Formula	Space group	System	Theory	Remark	Surface energy [J/m2]
monoclinic NbO(PO4)	P21/c	(100) surface	r2SCAN	may be polar	2.2
GeSi4C5	P21	(20-1) surface	r2SCAN	-	2.5
indium oxide	Pbcn	(111) surface plane	r2SCAN	-	1.5
CaMgAl2Si2N6	P21	(101) surface plane	r2SCAN	-	1.7
In3AsTe3	Cm	(001) surface plane	r²SCAN+rVV10	may be polar	0.5
Ba2LuGaSnO3	P4/nmm	(201) surface plane	r2SCAN	-	0.7
LiMgAlNb6O11	P21/m	(001) surface	r2SCAN	-	1.5
WMoOsB	Cmc21	(001) surface plane	r2SCAN	-	3.3
Mg2ZnBeTe4	I-4	(102) surface plane	r2SCAN	-	0.4
ZrTaVCo3Sn2Bi	Cm	(010) surface plane, no spin	r2SCAN	-	2.0
Fe2Pd7	C2/m	(40-3) surface plane	r2SCAN	-	1.8
HgZn2GaAsSe3	Pmm2	(110) surface plane	r²SCAN+rVV10	-	0.6